DFT results

We ran transition-state theory on optB88-vdW//r2SCAN+rVV10 on the reaction O-[C3H9Si]* + ZnEt2 → O-ZnEt* + [C3H9Si]Et (ZnEt2 = diethylzinc) at a full inhibitor layer of (dimethylamino)trimethylsilane (bound by SiMe3(NMe2) + H* → SiC3H9* + C2H7N; 2.5 per nm²), less one molecule per cell, on non-crystalline HfO2 with 6.7 surface OH groups per square nanometer (at a gas pressure of 10 Pa, in a 1.19 nm² simulation cell) (remark: not checked against measurements; one patch of a glass that a learned potential made; with estimated vibrations) and found that its log10 of the net turnover frequency in s⁻¹ at 150 °C, neglecting competing reactions is -15.6, its log10 of the net turnover frequency in s⁻¹ at 250 °C, neglecting competing reactions is -12.7 and its log10 of the net turnover frequency in s⁻¹ at 350 °C, neglecting competing reactions is -10.8.